DFT results

DFT-r2SCAN run on zirconium indium nitride Zr3InN (space group #221) finished: unit-cell edge length a = 4.509 Å, volumetric mass density = 7.291 g/cm3, average distance from each atom to its closest neighbor = 2.441 Å, shortest bond length from N to its first coordination sphere = 2.254 Å, maximum first-shell bond length around nitrogen = 2.254 Å
DFT (LDA) run on La-Fe-Ga compound LaFe2Ga (space group #194), on the lattice of LaFe2Si finished: N(E) within ~0.2 eV of EF = 0.924 states/eV per atom, spin polarization around the Fermi energy = -36.10 %, largest local magnetic moment (spin contribution) = 1.486 Bohr magnetons